crystal & case & theory & remark & result \\
\hline
amorphous InGaZnO4 (cooled at 270 K/ps) & Ga atom (bonded to 5 O; 3.84 Å from the defect) at an O vacancy holding two H (charge 0; as two H on metals; the missing O was bonded to 2 Ga and 1 Zn; nearest metals Zn at 1.8 Å, Ga at 2.0 Å, Ga at 2.2 Å, In at 3.6 Å and Zn at 3.7 Å) & DFT (r2SCAN) & not checked against measurements; a learned potential made the glass; includes a lasting rearrangement of the glass; with the core hole its sign may differ & initial-state Ga 1s binding energy relative to the average for gallium in the defect-free film 0.29 eV; Ga 1s binding energy shift in the initial-state approximation, relative to the same atom without the defect 0.36 eV \\
a-SiO$_2$ (4.1 OH/nm²) & etch step (*O)2SiF2 + COF2(g) → (*O)SiF3 + *OCOF (COF2 breaking the Si-O back bond; once the site has reacted with 1 HF), Si center, neighbors before reaction F (1.57 Å), F (1.58 Å), O (1.59 Å) and O (1.61 Å), scission of the 1.61 Å bond, 1.45 nm² cell & transition-state theory on HSE06-D3(BJ)//r2SCAN+rVV10 & r2SCAN+rVV10 missed its lab check on barriers; one patch of a glass that a learned potential made; one site of one small amorphous model; the surface is metastable, as it has a lower form & log10 of the reaction rate per free site in s⁻¹ from the gas phase at 1 Torr and 25 °C -26.9; log10 of the reaction rate per free site in s⁻¹ from the gas phase at 1 Torr and 250 °C -15.2; log10 of the reaction rate per free site in s⁻¹ from the gas phase at 1 Torr and 600 °C -8.8; log10 k (k in s⁻¹, reaction from the adsorbed state, 25 °C) -24.0; log10 k (k in s⁻¹, reaction from the adsorbed state, 250 °C) -9.0; log10 k (k in s⁻¹, reaction from the adsorbed state, 600 °C) -1.0 \\